DFT results

| crystal | system | method | remark | result |
|---|---|---|---|---|
| selenium–indium neutral-atom pair in isolation | lowest electronic state found, unrestricted calculation | scalar-relativistic PBE0 | unlike r2SCAN's | difference between the numbers of majority- and minority-spin electrons at 0.6 Å 1 |
| H₂Se on Ir(111) precovered with 0.25 ML O in fcc sites, (2×2) cell | undissociated, 0.98 molecules/nm² | RPBE | - | shortest adsorbate–surface Se–Ir distance 2.52 Å |
| ferroelectric orthorhombic HfO₂ | Ru hopping between interstitial positions, path: the lowest for long-range travel along one line, charge +2 | r²SCAN | a rival form or path lies close; not checked against measurements | lowest principal value of the migration dipole tensor, P_saddle − ⟨P_ground⟩ with the ground state averaged over its orientations (positive when it dilates the lattice) -17.5 eV; intermediate principal component of the activation elastic dipole, saddle point minus orientation-averaged ground state (positive if it expands the crystal) 4.7 eV; largest principal value of the saddle-point elastic dipole tensor relative to the orientationally averaged ground-state dipole tensor (positive for lattice expansion) 23.4 eV |
| monoclinic Ga₂O₃ | complex of Ge substituting for Ga and a Ga vacancy, charge 0, spin 1, on the Ga site with 4 O at a mean 1.84 Å and the Ga site with 4 O at a mean 1.84 Å, about C2h symmetry, nucleus: Ga with 6 O at 1.92 to 2.11 Å, 3.47 Å from the atom with the most spin, mean of 2 alike | HSE | - | CQ(⁶⁹Ga) 13.0 MHz; quadrupolar asymmetry parameter ηQ 0.05; spin-up minus spin-down electron count in the atom's Voronoi cell -0.001 electrons |
| aqueous H₂O₂ oxidation, with HF participating, of the Si–Ge bond in a cluster mimicking SiGe (Si(GeH₃)(OH)₂-GeH₃) | 3 additional explicit water molecules, 1 M preassociated etchant, stepwise oxidation | LC-ωPBE-D3(BJ)/SMD//B3LYP-D4 | this method missed its lab check; the change with temperature is unreliable; ωB97M-V's barriers for Ge and SiGe are far above those from measured etch rates | log10 k (Eyring, per bond, k in s⁻¹, 80 °C, 1 M preassociated etchant) -5.1 |
| Ge dangling bond bonded to two Si atoms and one Ge atom near the interface between SiO₂ and fully relaxed Si₀.₂₅Ge₀.₇₅(001) | 1.4 Å into the Si0.25Ge0.75 from interface 1, total charge 0, reaction: Ge• + H2 → Ge-H + H | r²SCAN+rVV10 + transition-state theory with a kT/h prefactor | one path at one site in one model; the released atom ends up bonded, not free; the same calculation in HSE06 missed its lab check | log₁₀ of the forward reaction rate (s⁻¹) including zero-point energy at 125 °C -2.2; log₁₀ of the forward reaction rate (s⁻¹) including zero-point energy at 400 °C 4.2; log10(k_rev/s⁻¹) with zero-point energy correction at 125 °C 1.2; log10(k_rev/s⁻¹) with zero-point energy correction at 400 °C 6.2 |
| α-cristobalite SiO₂ (101) with silanol number αOH = 4.9 nm⁻² (single silanols) | surface O atom (bonded to Si, and to In of the adsorbate; 0.3 Å below the adsorbate-free surface's top heavy atom) beside the adsorbed product of the step O-InMe2* + O3 → O-InMe(OOOMe)* (earlier: InMe3 binds at O-H and loses Me as CH4), adsorbed at a surface density of 0.61 × 10¹⁴ per cm² | PBEsol ΔSCF on r²SCAN+rVV10 geometries | its lab check passed, but had no case like this; the product may have lower forms | O 1s BE (vs. E_vac of the adsorbate-free surface, one-point calibration to experiment) 536.33 eV; O 1s chemical shift referenced to the substrate's own O 1s line -1.61 eV |
| a-InGaZnO (In:Ga:Zn = 3:1:1) | O atom (bonded to 1 In and 2 Ga; 3.15 Å from the defect) at interstitial H (charge -1; as a hydroxyl; nearest metals In at 2.6 Å, In at 2.6 Å, In at 3.2 Å, Ga at 3.3 Å and Zn at 3.7 Å) | LAK on r²SCAN geometries | such values missed their lab check; a learned potential made the glass; metals trap two of the electrons, and in HSE06 such forms are almost never as stable as charge +1 | ¹⁷O quadrupole coupling C_Q (eQV_zz/h) 4.30 MHz |